DFT results

pristine cobalt (0001) substrate, surface Co atom (bonded to 9 Co, and to C of the adsorbate; level with the adsorbate-free surface's top heavy atom) beside reacted PhSH (split into C6H5S (on Co) and H (on Co)), coverage 1.19 per nm²; PBEsol ΔSCF on r2SCAN+rVV10 geometries (remark: its lab check passed, but had no case like this; other products may be lower; about the mean of a spin-split line); ΔBE(Co 2p3/2) vs. the substrate peak -0.19 eV
CoSi₂(111) (bare, Si-Co-Si termination), surface Co atom (bonded to 7 Si, and to S of the adsorbate; 0.2 Å below the adsorbate-free surface's top heavy atom) beside intact adsorbed SOCl2, coverage 0.91 per nm²; RPBE ΔSCF on r2SCAN+rVV10 geometries (remark: its lab check passed, but had no case like this; at best metastable, as a reacted form is lower); ΔBE(Co 2p3/2) vs. the substrate peak 0.09 eV